Crystal	Space group	Case	Theory	Remark	Result
La2Ni2O12PbRu2Sr	R3, rhombohedral	temperature: 300, mass of: Pb, mass: 87.6	Boltzmann equation in the hybrid HSE06, with Pb's mass set to 87.6	without scattering by spins	lattice thermal conductivity along b at 300 K by the Boltzmann equation in HSE06, with one element's mass changed 1.17 W/(m K); lattice thermal conductivity along c at 300 K by the Boltzmann equation in HSE06, with one element's mass changed 1.14 W/(m K)
NiO	Fm-3m	temperature: 300, mass of: O, mass: 4.0	Boltzmann equation in the hybrid HSE06, with O's mass set to 4	without scattering by spins	lattice thermal conductivity along b at 300 K by the Boltzmann equation in HSE06, with one element's mass changed 84.67 W/(m K); lattice thermal conductivity along c at 300 K by the Boltzmann equation in HSE06, with one element's mass changed 84.67 W/(m K)
ZnMnSe2	I-42d	temperature: 300, mass of: Zn, mass: 184.0	Boltzmann equation in the hybrid HSE06, with Zn's mass set to 184	without scattering by spins	lattice thermal conductivity along b at 300 K by the Boltzmann equation in HSE06, with one element's mass changed 7.58 W/(m K); lattice thermal conductivity along c at 300 K by the Boltzmann equation in HSE06, with one element's mass changed 7.80 W/(m K)
MgNiO2	R-3m	temperature: 300, mass of: Mg, mass: 58.7	Boltzmann equation in the hybrid HSE06, with Mg's mass set to 58.7	without scattering by spins	lattice thermal conductivity along b at 300 K by the Boltzmann equation in HSE06, with one element's mass changed 24.15 W/(m K); lattice thermal conductivity along c at 300 K by the Boltzmann equation in HSE06, with one element's mass changed 24.96 W/(m K)
O4PtV	C2/m, monoclinic	temperature: 300, mass of: Pt, mass: 48.0	Boltzmann equation in the hybrid HSE06, with Pt's mass set to 48	without scattering by spins	lattice thermal conductivity along b at 300 K by the Boltzmann equation in HSE06, with one element's mass changed 49.73 W/(m K); lattice thermal conductivity along c at 300 K by the Boltzmann equation in HSE06, with one element's mass changed 13.72 W/(m K)
MgMnO2	R-3m	temperature: 300, grain: 20, mass of: Mn, mass: 24.3	Boltzmann equation in the hybrid HSE06, with Mn's mass set to 24.3	without scattering by spins	lattice thermal conductivity along b at 300 K by the Boltzmann equation in HSE06, with one element's mass changed 20.10 W/(m K); lattice thermal conductivity along c at 300 K by the Boltzmann equation in HSE06, with one element's mass changed 20.76 W/(m K); mean lattice thermal conductivity in grains of 20 nm at 300 K by the Boltzmann equation in HSE06, with one element's mass changed 10.38 W/(m K)